TiPSe [Immm], on the lattice of ZrPSe by r²SCAN+SOC => electronic DOS in a window of about ±0.2 eV centered on the Fermi energy 0.277 states/eV per atom
Ba4PtPd [C2/m] by HISS => electronic DOS in a window of about ±0.2 eV centered on the Fermi energy 0.438 states/eV per atom
CuGeAsS [R3m], on the lattice of CuGeAsSe by r2SCAN => electronic DOS in a window of about ±0.2 eV centered on the Fermi energy 0.073 states/eV per atom
La2Cu2Sn [Immm] by r2SCAN => electronic DOS in a window of about ±0.2 eV centered on the Fermi energy 0.699 states/eV per atom, free-carrier plasma energy averaged over all directions 3.207 eV, orientation-averaged ρλ product 20.52 10⁻¹⁶ Ω m²
Sn₂GeSi [Fmm2], -0.5% biaxial strain in the (100) plane by PBEsol => electronic DOS in a window of about ±0.2 eV centered on the Fermi energy 0.118 states/eV per atom, strain energy per atom 0.348 meV atom⁻¹, average in-plane stress (tensile positive) -0.364 GPa
HfRh4Zn2Al [P4/mmm] by WC => electronic DOS in a window of about ±0.2 eV centered on the Fermi energy 0.218 states/eV per atom
L12 GaFe₃ by LAK => electronic DOS in a window of about ±0.2 eV centered on the Fermi energy 0.626 states/eV per atom, mean Fermi speed 3.673 10⁵ m/s, spin polarization ratio near the Fermi energy -45.63 %, maximum site-projected spin moment 2.802 μ_B; vs experimental value: GaFe3 (Fm-3m): ordered moment 1.5 μB (for Fe, 298 K, site A)
Ag₂Ca [Imma] by OFR2 => electronic DOS in a window of about ±0.2 eV centered on the Fermi energy 0.381 states/eV per atom
Co₂FeLa [R3̄m] by vdW-DF-cx => electronic DOS in a window of about ±0.2 eV centered on the Fermi energy 1.120 states/eV per atom, mean Fermi speed 2.173 10⁵ m/s, spin polarization ratio near the Fermi energy -27.71 %, maximum site-projected spin moment 1.797 μ_B
LaHf2Ni [P4/mmm] by PBEsol => electronic DOS in a window of about ±0.2 eV centered on the Fermi energy 1.074 states/eV per atom, arithmetic mean of the Voigt and Reuss shear moduli 38.13 GPa, E_Hill 99.35 GPa, elastic stiffness constant C11 148.1 GPa, elastic stiffness constant C12 66.52 GPa, elastic stiffness constant C13 57.90 GPa
Ir₅ZrP [P4/mmm] by r²SCAN+SOC => electronic DOS in a window of about ±0.2 eV centered on the Fermi energy 0.473 states/eV per atom
distrontium cuprate (Sr₂CuO₃) [Immm], -1% biaxial strain in the (010) plane by rMS-RPBEl => electronic DOS in a window of about ±0.2 eV centered on the Fermi energy 0.116 states/eV per atom, strain energy per atom 2.015 meV atom⁻¹, average in-plane stress (tensile positive) -1.901 GPa